Compound	Space group	Case	Theory	Remark	Electronic DOS in a window of about ±0.4 eV centered on the Fermi energy [states/eV per atom]
Sc3Zr	P-6m2	Hf substituting for Zr, 1 in 9	vdW-DF-cx	-	1.621
CaNb6Sn6	P6/mmm	cadmium-on-tin substitution (site 1 of 3), sublattice concentration 1/12	r2SCAN meta-GGA	-	0.578
YB4	P4/mbm	Bi substituting for Y, 1 in 8	r2SCAN meta-GGA	-	0.106
Y2Ga3Al3	R-3m	-	HSE06 hybrid DFT	-	0.296
CaCu2O3	Pmmn	hydrogen-on-oxygen substitution (4-fold site), with 4.17% hydrogen	HSE06 hybrid DFT	doubtful: the cells may differ in a second way, such as a distortion that only some of them made, so their differences needn't come from the stated change	0.153
Ti2FeCoSb2	R3m	neutral Sb vacancy (next to 1 Co and 3 Fe), 24-atom cell	DFT-LDA	-	0.530
SrPt3Si2	P63/mmc	Co substituting for Pt (7-fold site), 1 in 18	HSE06 hybrid DFT	doubtful	0.363
La2Rh3Ge	R-3m	indium-on-germanium substitution, sublattice concentration 1/4	optB88-vdW	-	0.520
Pd7SnP2Te2	I4/mmm	-	HSE06 hybrid DFT	-	0.315
2H-NbSe2	P63/mmc	-	rev-vdW-DF2	doubtful: the cells may differ in a second way, such as a distortion that only some of them made, so their differences needn't come from the stated change	0.743
rock salt YP	-	sulfur-on-phosphorus substitution, sublattice concentration 1/16	DFT-LDA	-	0.133
Nb4Sn3	I4/mmm	neutral tin-on-niobium antisite defect (14-fold site), calculated in a cell of 35 atoms	DFT (PBEsol)	-	0.545